alpha-Al2O3 [R-3c], N_O–Si_Al center, charge +1, spin 1/2, about C1 symmetry, nucleus: O with 1 Si at 1.77 Å and 3 Al at 1.91 to 2.09 Å, 2.7 Å from the atom with the most spin
functional: DD-PBE0 on HSE06 geometries
a_iso(¹⁷O): -4.26 MHz
anisotropic ¹⁷O hyperfine coupling constant b (A∥ = a + 2b): -3.01 MHz
¹⁷O nuclear quadrupole coupling e²Qq/h: -3.89 MHz
N↑ − N↓ in the atom's Voronoi cell: 0.015 electrons

HfO2 [Pca21], C on O's site next to C on O's site, charge +1, spin 1/2, on the O site with 4 Hf at a mean 2.18 Å and the O site with 4 Hf at a mean 2.18 Å, about C1 symmetry, nucleus: O with 3 Hf at 2.05 to 2.12 Å, 2.7 Å from the atom with the most spin
functional: DD-PBE0 on HSE06 geometries
remark: the electron may be partly the host's own
a_iso(¹⁷O): -8.47 MHz
anisotropic ¹⁷O hyperfine coupling constant b (A∥ = a + 2b): -4.05 MHz
¹⁷O nuclear quadrupole coupling e²Qq/h: 1.39 MHz
N↑ − N↓ in the atom's Voronoi cell: 0.029 electrons

α-quartz SiO2 [P3221], Mg_Si–S_O center, charge -1, spin 1/2, about C1 symmetry, nucleus: O with 2 Si at 1.61 to 1.62 Å, 3.17 Å from the atom with the most spin
functional: hybrid DFT (HSE06)
a_iso(¹⁷O): -11.0 MHz
anisotropic ¹⁷O hyperfine coupling constant b (A∥ = a + 2b): -2.58 MHz
¹⁷O nuclear quadrupole coupling e²Qq/h: -5.52 MHz
EFG asymmetry parameter η: 0.22
N↑ − N↓ in the atom's Voronoi cell: 0.022 electrons
atomic s spin population ρ_s (PAW sphere): 0.001 electrons

monoclinic ZrO2, Sc_Zr–Ti_Zr center, charge 0, spin 1/2, about C1 symmetry, nucleus: O with 3 Zr at 2.04 to 2.18 Å, 2.9 Å from the atom with the most spin
functional: PBEsol on HSE06 geometries
remark: a lower, rearranged state exists
a_iso(¹⁷O): -2.58 MHz
anisotropic ¹⁷O hyperfine coupling constant b (A∥ = a + 2b): -7.29 MHz
¹⁷O nuclear quadrupole coupling e²Qq/h: -0.93 MHz
N↑ − N↓ in the atom's Voronoi cell: 0.046 electrons

rutile GeO2 [P42/mnm], Y_Ge, charge 0, spin 1/2, about Cs symmetry, nucleus: O with 3 Ge at 1.87 to 1.92 Å, 2.52 Å from the atom with the most spin, mean of 2 alike
functional: DD-PBE0 on HSE06 geometries
a_iso(¹⁷O): -3.90 MHz
anisotropic ¹⁷O hyperfine coupling constant b (A∥ = a + 2b): -6.90 MHz
¹⁷O nuclear quadrupole coupling e²Qq/h: 7.42 MHz
N↑ − N↓ in the atom's Voronoi cell: 0.035 electrons

zircon-type HfSiO4, Zn_Hf, charge -1, spin 1/2, about Cs symmetry, nucleus: O with 1 Si at 1.67 Å and 1 Hf at 2.16 Å, with the most spin
functional: r2SCAN on HSE06 geometries
remark: this charge is never the stable one; in a test radical the isotropic part was over 25% off the all-electron value
a_iso(¹⁷O): -80.1 MHz
anisotropic ¹⁷O hyperfine coupling constant b (A∥ = a + 2b): -97.3 MHz

HfZrO4 [Pc], La on Hf's site next to Y on Zr's site, polar orthorhombic phase, Hf and Zr in alternate (001) planes, charge -1, spin 1/2, about C1 symmetry, nucleus: O with 2 Hf at 2.13 to 2.20 Å, 1 Zr at 2.27 Å and 1 O at 2.28 Å, with the most spin
functional: DD-PBE0 on HSE06 geometries
remark: this charge is never the stable one; the defect's images may have set the spin's place
a_iso(¹⁷O): -52.7 MHz
anisotropic ¹⁷O hyperfine coupling constant b (A∥ = a + 2b): -85.5 MHz
¹⁷O nuclear quadrupole coupling e²Qq/h: -8.18 MHz
N↑ − N↓ in the atom's Voronoi cell: 0.537 electrons

β-Ga2O3 [C2/m], In on Ga's site next to Zn on Ga's site, charge 0, spin 1/2, on the Ga site with 4 O at a mean 1.84 Å and the Ga site with 6 O at a mean 2.00 Å, about Cs symmetry, nucleus: O with 2 Ga at 1.80 to 1.88 Å and 1 Zn at 1.88 Å, 2.98 Å from the atom with the most spin, mean of 2 alike
functional: PBEsol on HSE06 geometries
a_iso(¹⁷O): -2.43 MHz
anisotropic ¹⁷O hyperfine coupling constant b (A∥ = a + 2b): -5.45 MHz
¹⁷O nuclear quadrupole coupling e²Qq/h: 6.17 MHz
N↑ − N↓ in the atom's Voronoi cell: 0.050 electrons